## (11-1)-oriented AgCuO2 surface in P2_1/c, #14
DFT-r2SCAN results
surface formation energy: 1.03 J/m2

## SrCaMg4BiSb3 in P3m1
DFT-r2SCAN results
bulk modulus B: 41 GPa

## BaInKMoO6 in F-43m, #216
DFT-r2SCAN results
calculated E_gap: 2.63 eV

## OsTe4W2 in P-1, #2
r2SCAN+rVV10 results
modulus of rigidity: 30 GPa
E: 76 GPa

## B3IrW3 in Cmcm, #63
DFT-r2SCAN results
magnetic moment per atom: 0.00 μB per atom

## Ga2GeN4Zn in I-4, #82
DFT-HSE06 results
n-type Fermi surface complexity factor N_v*K* from HSE06: 1
HSE06 electron effective mass along the lightest direction: 0.20 m_e
largest principal electron effective mass (HSE06): 0.21 m_e
minimum vertical separation between the two lowest conduction bands near the CBM (HSE06): 1.55 eV
assured electron complexity factor (HSE06): 1
assured electron DOS mass m_de calculated with the HSE06 hybrid functional: 0.20 m_e

## AlCd2CuSe4 in I-42m, #121
r2SCAN+rVV10 results
bulk modulus B: 63 GPa

## Al15Co17 in Fm-3m, #225
DFT-r2SCAN results
mass per unit volume: 6.43 g/cm^3
E_hull (compound itself excluded from the hull): 21 meV per atom
cohesive energy per atom: 4.68 eV atom⁻¹
D(E_F): 0.26 per eV per atom